Computed values

| compound | case | method | remark | result |
|---|---|---|---|---|
| hydroxylated α-Al$_{2}$O$_{3}$(0001), with 15.3 bridging OH per nm² | reaction O-H* + Ge(OMe)4 → O-Ge(OMe)3* + MeOH (first ligand exchange), simulation box cross-sectional area: 1.37 nm2 | HSE06-D3(BJ)//r2SCAN+rVV10 | r2SCAN+rVV10 missed its lab check on barriers; a higher saddle may lie on the way; no saddle was found | overall barrier (largest rise from any state to a later one, desorption included) 0.71 eV |
| hydroxylated m-HfO$_{2}$(001) (7.6 bridging OH nm⁻²) | reaction O-H* + MgCp2 → O-Mg(C5H5)* + CpH (first ligand exchange), slab model with a 1.06 nm² lateral cell | HSE06-D3(BJ)//r2SCAN+rVV10 | r2SCAN+rVV10 missed its lab check on barriers; a higher saddle may lie on the way; the path ends above the lowest product, and the step's own rise may be far lower | overall barrier (largest rise from any state to a later one, desorption included) 0.61 eV |
| outward H diffusion at Al-terminated θ-CuAl$_{2}$(001) | 1.4 H atoms/nm², from the most stable subsurface site within 2.15 Å of the surface to the most stable surface site | rev-vdW-DF2 | not checked against measurements | overall barrier (without zero-point energy) 0.37 eV; zero-point correction to the barrier -0.04 eV |
| inward diffusion of N at the Si-terminated PtSi(011) surface | axes b < a < c, 1.3 N atoms/nm², from its most stable site up to 2.37 Å deep to that 2.37 to 4.73 Å deep | RPBE on rescaled rev-vdW-DF2 geometries | not checked against measurements; a whole plane shifted sideways, so it may depend on the slab's size | overall barrier (without zero-point energy) 1.34 eV |
| B out-diffusion at the W(100) surface | B areal density 1.2 nm⁻², from the energetically preferred site 2.15–4.3 Å below the surface to that in the top 2.15 Å | BEEF-vdW on rescaled rev-vdW-DF2 geometries | not checked against measurements; a lower route may have been missed | overall barrier (without zero-point energy) 1.82 eV |
| H diffusion into the Cu(100) surface | most weakly bound atom of a 15.4 atoms/nm² H adlayer (9 per cell), the rest remaining adsorbed, from its most stable subsurface site within 2.15 Å of the surface to its most stable site at a depth of 2.15–4.3 Å | RPBE on rescaled rev-vdW-DF2 geometries | not checked against measurements; a host atom moved far off its site; metastable, as a structure with another adatom moved lies lower; the saddle leads to a state with another adatom moved | overall barrier (without zero-point energy) 0.68 eV |
| inward diffusion of H on ferromagnetic Ni (111) | H_ads → H_sub for the weakest-bound of 5 adatoms per cell (10.5 atoms nm⁻²), minimum-energy sites, subsurface site taken within the first 2.15 Å, coadsorbates staying on the surface | RPBE on rescaled rev-vdW-DF2 geometries | not checked against measurements | overall barrier (without zero-point energy) 0.76 eV |
| outward diffusion of Cl at the Si/Ti-terminated Ti5Si3(0001) surface | 2.1 Cl atoms/nm², from its most stable site up to 2.15 Å deep to that on the surface | BEEF-vdW on rescaled rev-vdW-DF2 geometries | not checked against measurements; run without spin, though it may be magnetic | overall barrier (without zero-point energy) 1.66 eV |
| bare RuO2(110) | etch step *OH + *OH → *O + H2O(g) (H2O forming from OH and a neighbouring OH; once the site has reacted with 2 HF), 1.18 nm² cell | r2SCAN+rVV10 | not checked against measurements; a better way to the gas may need less; other bonds change too; r2SCAN+rVV10's magnetism here may be an artefact; the initial surface may have a lower form | overall barrier (largest rise from any state to a later one, desorption included) 3.18 eV |
| outward diffusion of F at the stepped Rh(211) surface | the most weakly bound atom of an adsorbed layer of 5.6 F atoms/nm² (4 per cell), with the others left on the surface, from its most stable site up to 2.15 Å deep to that on the surface | BEEF-vdW on rescaled rev-vdW-DF2 geometries | not checked against measurements; metastable, as a structure with a displaced host atom lies lower; the saddle leads to a state with a displaced host atom | overall barrier (without zero-point energy) 0.00 eV |
| Ru(10-10) with 1.1 Cl per nm² on its terrace | etch step *RuCl2 + *Cl → RuCl3(g) (the Ru is an adatom, and takes Cl from the terrace), 0.92 nm² cell | rev-vdW-DF2//r2SCAN+rVV10 | not checked against measurements; its electronic state is in doubt; r2SCAN+rVV10's magnetism here may be an artefact; the open-shell product is less sure | overall barrier (largest rise from any state to a later one, desorption included) 7.29 eV |
| O diffusion into the Pt(111) surface | most weakly bound atom of a 10.6 atoms/nm² O adlayer (5 per cell), the rest remaining adsorbed, from its most stable subsurface site within 2.15 Å of the surface to its most stable site at a depth of 2.15–4.3 Å | RPBE on rescaled rev-vdW-DF2 geometries | not checked against measurements; the layer reconstructs the surface, and other reconstructions may be lower; the saddle leads to a state with a displaced host atom | overall barrier (without zero-point energy) 0.99 eV |
| bare GaAs(110) slab | etch step (*As)2(*AsCl)GaCl → the surface without it + GaCl(g) (GaCl leaving; once the site has reacted with 1 Cl2), simulation box with 1.35 nm² in-plane area | r2SCAN+rVV10 | not checked against measurements; a spin crossing wasn't calculated; it's only for a move to another site; the saddle may be that of another motion | overall barrier (largest rise from any state to a later one, desorption included) 2.73 eV |
| inward diffusion of H at the Pd(111) surface | the most weakly bound atom of an adsorbed layer of 15.1 H atoms/nm² (9 per cell), with the others left on the surface, from its most stable site on the surface to that up to 2.15 Å deep | RPBE on rescaled rev-vdW-DF2 geometries | not checked against measurements | overall barrier (without zero-point energy) 0.38 eV |
| hydroxylated β-Ga2O3(010), with 5.8 terminal OH and 5.8 bridging OH per nm² | reaction OH* + H2O2 → OOH* + H2O (surface group's replacement), 1.37 nm² cell | ωB97M-V//r2SCAN+rVV10 | not checked against measurements; the path ends above the lowest product, and the step's own rise may be far lower | overall barrier (largest rise from any state to a later one, desorption included) 1.40 eV |
| H penetration into γ-TiAl through its Al-terminated (110) surface | indices of the four-atom cell, the most weakly bound atom of an adsorbed layer of 10.2 H atoms/nm² (7 per cell), with the others left on the surface, from its most stable site on the surface to that up to 2.15 Å deep | BEEF-vdW on rescaled rev-vdW-DF2 geometries | not checked against measurements | overall barrier (without zero-point energy) 1.18 eV |